Computed values

With HISS, we obtain for a near-interface V_C at the polar faces of 4H-SiC under nitrided SiO₂ (3.8 Å into the 4H-SiC from interface 1, the Si face, (0001), of 4H-SiC against nitrided SiO2, at a site bonded to 4 Si) (remark: one site in one model; shallow levels aren't counted) a stable charge state at the VBM of 4H-SiC of 2 e and a stable defect charge in the n-type limit (EF = E_CBM) of 4H-SiC of -2 e.